Simulation summary

Q: What does HSE06 give for an O$_\text{S}$ center (next to 2 Cu and 2 Ge) in Cu$_{2}$GeS$_{3}$ (#44) (sublattice concentration 1/15)?
A: The density of states N(E) averaged over approximately E$_{F}$ ± 0.4 eV is 0.025 states/eV per atom.

Q: What does PBEsol give for LiYS$_{2}$ (#141)?
A: The cell volume per atom is 19.8 Å^3/atom.

Q: What does r2SCAN give for HgFeC$_{4}$N$_{4}$S$_{4}$ (#82)?
A: The density of states N(E) averaged over approximately E$_{F}$ ± 0.4 eV is 0.121 states/eV per atom, the spin polarisation in the vicinity of the Fermi level is -99.99 % and the largest single-site spin moment (m$_{max}$) is 3.484 μB.

Task: estimate the r2SCAN result for Pt3Au (Pmmm).
Answer: density of states N(E) averaged over approximately E$_{F}$ ± 0.2 eV 1.331 states/eV per atom and Fermi-surface average of v$_{F}$ 3.168 10⁵ m/s